Simulation summary

wurtzite zinc oxide, In incorporated on the Zn sublattice, defect charge of +1
functional: DFT-r2SCAN
distance from In to O (the 3 nearest O): 2.06 Å
stretching force constant between In and O (the 3 nearest O): 11.1 eV/Å²
distance from In to O (the 4th nearest O): 2.08 Å
stretching force constant between In and O (the 4th nearest O): 9.9 eV/Å²